Calculated properties

compound, space group, case, method, remark, inverse-square step repulsion constant A (A/w² contribution to the step energy per length at separation w) [meV Å]
Rh, Fm-3m, "surface step with line direction [1-12] on the (110) plane, unreconstructed, one layer high", LDA on rescaled PBEsol geometries, not checked against measurements; not converged with the slab's thickness or the k-mesh; not resolved from the numerical error, 170
Ta, Im-3m, "surface step with line direction [1-10] on the (110) plane, unreconstructed, one layer high", r2SCAN+rVV10 on rescaled PBEsol geometries, "not checked against measurements; run without spin, though a magnetic state lies lower; not resolved from the numerical error", 43